First-principles data

Ca₂LiC₁₂As (space group P-3m1, #164) by PBEsol => electrical resistivity of a square nanowire 8 nm wide at 300 K 15.6 μΩ-cm
Mg₂ScS₃ (magnesium scandium sulfide) (space group P-3m1, #164) by r2SCAN+rVV10 => ΔHf -1.79 eV/atom
pyrochlore lutetium stannate, temperature: 300, grain: 20, mass of: Lu, mass: 138.9 by Boltzmann equation in r2SCAN, with Lu's mass set to 138.9 => relative coherence contribution to the lattice thermal conductivity at 300 K (BTE, r2SCAN, one element's mass changed) 26.48 %, 4-phonon to total scattering rate ratio τ_4ph⁻¹/τ_tot⁻¹ for heat-carrying modes with one element's mass rescaled (phonon BTE, r2SCAN, 300 K) 13.5 %, phonon mean free path at 50% cumulative lattice thermal conductivity at 300 K (BTE, r2SCAN, one element's mass changed) 14.4 nm, κph,a (300 K, r2SCAN BTE, modified mass for one atomic species) 2.27 W m-1 K-1, b-direction κph at 300 K from the Peierls–Boltzmann equation at the r²SCAN level, with one element assigned a different atomic mass 2.27 W m-1 K-1, c-axis lattice thermal conductivity at 300 K from the Boltzmann transport equation in r2SCAN with the atomic mass of one element altered 2.27 W m-1 K-1
TiSnO₄ (titanium tin oxide) (space group Pbca, #61) by HSE06, on the structure from r2SCAN, of the electrons alone, at long wavelengths => birefringence Δn calculated with HSE06 0.024, n (HSE06) 2.160